First-principles data

Calculations on an O atom (bonded to 3 In and 1 Zn; 3.42 Å from the defect) at an O vacancy holding one H (charge +1; as H on metal; the missing O was bonded to 2 In and 1 Ga; nearest metals Ga at 1.9 Å, In at 2.0 Å, In at 2.4 Å, Ga at 3.3 Å and Zn at 3.4 Å) in amorphous InGaZnO₄ quenched at 3 K/ps with r2SCAN meta-GGA (remark: such values missed their lab check; a learned potential made the glass) yield a quadrupole coupling C_Q of ¹⁷O of 2.65 MHz and a field-gradient asymmetry η of 0.85.
Calculations on the reaction MoO2Cl2 → MoO2Cl2* (between the inhibitors) at a full inhibitor layer of benzotriazole (bound by benzotriazole → C6H4N3* + ½ H2; 5.0 per nm²), less one molecule per cell, on clean TiN(100) surface (slab cell with a surface area of 1.78 nm²) with r2SCAN+rVV10 (remark: not checked against measurements) yield a reaction energy (from the separated reactants to the adsorbed products) of -2.11 eV.
Calculations on a C atom (in C4H11O3Si; bonded to 2 H, O and C; one of 2 alike) of the adsorbed product of the step O-Si(OEt)3* + H2O → O-Si(OH)(OEt)2* + EtOH (earlier: Si(OEt)4 binds at O-H and loses OEt as EtOH) on amorphous SiO2 with 4.1 OH per nm² (coverage 0.69 per nm²) with HSE06 ΔSCF on r2SCAN+rVV10 geometries (remark: not checked against measurements; one small patch, and a learned potential made the glass; the surface is metastable, as it has a lower form; the product may have lower forms) yield a core-level C 1s binding-energy shift (relative to C bonded to 2 H, O and C in gaseous Si(OEt)4) of 0.15 eV.
Calculations on outward nitrogen transport at the (111)-oriented copper surface (2.0 N nm⁻², initial state: lowest-energy site 2.15–4.3 Å deep, final state: lowest-energy site ≤ 2.15 Å deep) with RPBE on rescaled rev-vdW-DF2 geometries yield an overall barrier (without zero-point energy) of 1.28 eV.
With r2SCAN+rVV10, we obtain for a surface Mo atom (bonded to 10 Mo, and to Cl of the adsorbate; level with the adsorbate-free surface's top heavy atom; one of 3 alike) beside adsorbed atomic Cl on clean Mo(110) surface (areal coverage of 0.89 per square nanometer) a shortest bond length Mo-Mo of 2.66 Å, a longest bond length Mo-Mo of 3.15 Å and a bond length Mo-Cl (to the adsorbate) of 2.57 Å.
Calculations on substitutional Nb on the Si sublattice paired with a single Si vacancy in niobium disilicide in #180 with DFT (PBEsol) (remark: the same calculation in r2SCAN missed its lab check on diffusion in compounds) yield a migration barrier (along c) of 1.70 eV and an activation energy of diffusion, formation plus migration (along c, stoichiometric crystal at 300 °C) of 6.05 eV.
Calculations on a free-standing (001) slab of polar orthorhombic (Pca21) ZrO₂ with 6 cation layers (bulk polarization along c, N in place of O on the positive termination and H⁺ bound to the negative one, 1 of each per 27 Å² cell) with r2SCAN+rVV10 (remark: not checked against measurements) yield a mean cation Bader charge in cation layer 1 (counted from the polarization's positive face) of 2.52 e, a mean cation Bader charge in cation layer 2 (counted from the polarization's positive face) of 2.61 e, a mean cation Bader charge in cation layer 3 (counted from the polarization's positive face) of 2.67 e, a mean cation Bader charge in cation layer 4 (counted from the polarization's positive face) of 2.68 e, a mean cation Bader charge in cation layer 5 (counted from the polarization's positive face) of 2.68 e and a mean cation Bader charge in cation layer 6 (counted from the polarization's positive face) of 2.63 e.
With BEEF-vdW on rescaled rev-vdW-DF2 geometries, we obtain for substitutional Pt at the Co site 4.3 Å below the Co/Si-terminated CoSi(100) surface (remark: the same calculation in rev-vdW-DF2 missed its lab check on pure metals; the clean slab may be magnetic) a substitution energy (Pt taken from solid Pt, Co returned to ferromagnetic solid Co) of 0.67 eV.